a Si dangling bond (backed by three N) with added Br near the interface of Si3N4 on the polar faces of GaN, 1.0 Å into the amorphous Si3N4 from interface 2, the N face, (000-1), of GaN against Si3N4
functional: HISS
remark: one site in one model; the site was built around H, so may be tight; a lower structure may be missing; the defect moves or rebonds away from this site; not checked against measurements
passivation reaction energy relative to Br₂ molecules, with the Fermi level at GaN midgap (negative if exothermic): -0.65 eV
ΔEr of passivation by HBr releasing 1/2 H₂ (ΔEr < 0 exothermic), EF = midgap of GaN: -0.09 eV